Simulation summary

formula  system  method  remark  binding energy Eb of the germanium 3d5/2 level with respect to the vacuum level of the surface without adsorbates (calibrated to one measured line) [eV]  XPS chemical shift of Ge 3d5/2 from the substrate component [eV]  initial-state contribution to the Ge 3d5/2 core-level shift relative to the substrate peak [eV]  screening component of the substrate-referenced germanium 3d5/2 binding-energy shift [eV]
clean (100) surface of germanium with p(2×2) ordering of buckled dimers  surface Ge atom (bonded to 3 Ge, and to N of the adsorbate; 0.6 Å below the adsorbate-free surface's top heavy atom) beside intact adsorbed benzotriazole, 0.78 nm⁻² coverage  r²SCAN ΔSCF on r²SCAN+rVV10 geometries  its lab check passed, but had no case like this; a 3p hole stands in for the 3d one  34.20  0.40  0.26  0.14